formula, symmetry, functional, remark, formation energy [eV per atom]
La2AsSe, C2/c, r2SCAN meta-GGA, -, -2.11
RbTlAu2I4, I222, DFT (PBEsol), -, -0.67
Hf4FeSi, P4/mcc, HSE06 hybrid DFT, doubtful: it includes the strain energy of another functional's geometry, -0.19
Hf4AgAu3Cu16, P-43m, GAM, doubtful: it includes the strain energy of another functional's geometry, -0.11
GeSb4Se4, P-3m1, r2SCAN meta-GGA, doubtful: it includes the strain energy of another functional's geometry, -0.17
SnWMoSe6, Cm, SOGGA, doubtful: it includes the strain energy of another functional's geometry, -0.37
RbAlS2, Ama2, HSE06 hybrid DFT, -, -1.41
Hf5CN4, C2/m, DFT (PBEsol), -, -1.74